Computed values

formula & space group & functional & result \\
\hline
Y3TaO7 & P1 & r2SCAN & m$_{h}$* (16° from b) 1.8 m_0; m$_{h}$* (16° from a*) 6.1 m_0 \\
CaYNi4Sn2 & P-6m2 & r2SCAN & electronic DOS at the Fermi energy 0.62 per eV per atom \\